Computed values

When monoclinic C<sub>7</sub>H<sub>7</sub>Br (#4) is calculated with r2SCAN+rVV10, the hole effective mass along [010] is 0.91 m0 and the hole effective mass along the a axis is 0.92 m0.

When trigonal Fr3 H1 I2 (#164) is calculated with r2SCAN+rVV10, the effective hole mass parallel to the ab plane is 7.5 m0.